{"compound": "In0.3125Al0.6875N/Al0.25Ga0.75N on ZnO(0001)", "method": "HSE06+SOC", "remark": "the electron barrier from the first layer into the second missed its lab check", "calculated energy gap of the first layer [eV]": 3.193}
{"compound": "interface of InP0.6875Sb0.3125 with CdSe on GaSb(110)", "method": "HSE06+SOC", "calculated energy gap of the first layer [eV]": 0.545}
{"compound": "interface of In0.3125Al0.6875N with GaN on ZnO(0001)", "method": "HSE06+SOC", "remark": "the electron barrier from the first layer into the second missed its lab check", "calculated energy gap of the first layer [eV]": 3.193}
{"compound": "In0.1875Al0.8125N/Al0.5Ga0.5N on GaN(0001)", "method": "HSE06+SOC", "remark": "the electron barrier from the first layer into the second missed its lab check", "calculated energy gap of the first layer [eV]": 3.908}